Calculations on Na2MgSi3O8 (P21) with HSE06, of the electrons alone, at long wavelengths yield an optical anisotropy Δn of 0.013 and a refraction index of 1.512.
With HSE06, of the electrons alone, at long wavelengths, we obtain for Sr2SnO4 (No. 138) an optical anisotropy Δn of 0.001 and a refraction index of 1.868.
With B3LYP, of the electrons alone, at long wavelengths, we obtain for NaTaO3 (No. 167) an optical anisotropy Δn of 0.013 and a refraction index of 2.102.
With r²SCAN0, of the electrons alone, at long wavelengths, we obtain for Hf2TiO6 (No. 136) an optical anisotropy Δn of 0.119 and a refraction index of 2.104.
Calculations on stronalsite (Na2SrAl4Si4O16) with r²SCAN, of the electrons alone, at long wavelengths yield an optical anisotropy Δn of 0.008 and a refraction index of 1.567. In experiments on it, the refractive index is 1.574 (stronalsite, at 589 nm, greatest principal value).
With PBE0, of the electrons alone, at long wavelengths, we obtain for SrZn2O3 (Cmc21) an optical anisotropy Δn of 0.018 and a refraction index of 1.854.
With r²SCANh, of the electrons alone, at long wavelengths, we obtain for Zn2(AsO4)(OH) (Pnnm) an optical anisotropy Δn of 0.041 and a refraction index of 1.727. In experiments on it, the size of the birefringence is 0.049 (adamite, at 589 nm) and the refractive index is 1.742 (adamite, at 589 nm, biaxial crystal).
With r²SCANh, of the electrons alone, at long wavelengths, we obtain for takedaite (Ca3(BO3)2) an optical anisotropy Δn of 0.106 and a refraction index of 1.709.
With HSE06, on the structure from r²SCAN, of the electrons alone, at long wavelengths, we obtain for β-VTeO4 an optical anisotropy Δn of 0.134 and a refraction index of 2.061.
With r²SCAN0, of the electrons alone, at long wavelengths, we obtain for AlTa2O6 (No. 65) an optical anisotropy Δn of 0.356 and a refraction index of 2.191.
With PBE0, of the electrons alone, at long wavelengths, we obtain for Ba3BP3O12 (No. 73) an optical anisotropy Δn of 0.031 and a refraction index of 1.611.
With HSE06, of the electrons alone, at long wavelengths, we obtain for ordered MgTe0.75S0.25 (No. 25) an optical anisotropy Δn of 0.003 and a refraction index of 2.175.
Calculations on BaZnV2O7 (No. 14) with r²SCAN+U, of the electrons alone, at long wavelengths yield an optical anisotropy Δn of 0.139 and a refraction index of 1.929.
Calculations on Pb2Sb2O7 (No. 46) with r²SCANh, of the electrons alone, at long wavelengths yield an optical anisotropy Δn of 0.020 and a refraction index of 2.168.
With HSE06, of the electrons alone, at long wavelengths, we obtain for In2SiO5 (No. 58) an optical anisotropy Δn of 0.035 and a refraction index of 1.732.
Calculations on InSiSe3 (P-31m) with r²SCAN, of the electrons alone, at long wavelengths yield an optical anisotropy Δn of 0.549 and a refraction index of 2.772.
With r²SCAN, of the electrons alone, at long wavelengths, we obtain for Sc2In4O9 (P-3c1) an optical anisotropy Δn of 0.062 and a refraction index of 2.081.
With r²SCANh, of the electrons alone, at long wavelengths, we obtain for Mg3TeO6 (No. 148) an optical anisotropy Δn of 0.012 and a refraction index of 1.737.
With r²SCAN0, of the electrons alone, at long wavelengths, we obtain for Ba2LuBiO6 (No. 148) an optical anisotropy Δn of 0.008 and a refraction index of 1.985.
With HSE06, on the structure from r²SCAN+U, of the electrons alone, at long wavelengths, we obtain for LiCrMo2O8 (No. 2) an optical anisotropy Δn of 0.062 and a refraction index of 1.941.
Calculations on SrY2O4 (Pnma) with r²SCAN, of the electrons alone, at long wavelengths yield an optical anisotropy Δn of 0.048 and a refraction index of 1.963.
Calculations on zircon-type YVO4 with r²SCAN, of the electrons alone, at long wavelengths yield an optical anisotropy Δn of 0.189 and a refraction index of 1.991. In the lab, it shows a size of the birefringence of 0.2268 (single crystal, at 589 nm, positive uniaxial) and a refractive index of 1.97 (at 800 nm).
Calculations on Na2TiNbSi2O8(PO4) (No. 9) with PBE0, of the electrons alone, at long wavelengths yield an optical anisotropy Δn of 0.014 and a refraction index of 1.758.
With r²SCANh, of the electrons alone, at long wavelengths, we obtain for La3Ga5O12 (No. 230) an optical anisotropy Δn of 0.000 and a refraction index of 1.953.